DFT results

formula  system  method  Ru–N(amine) bond length [Å]
[Ru(C2H8N2)3]³⁺ complex in water  octahedral, doublet, ligand bound by 6 amine N; ligand, in any protonation state: ethylenediamine  B3LYP-D4/C-PCM with no outer waters  2.122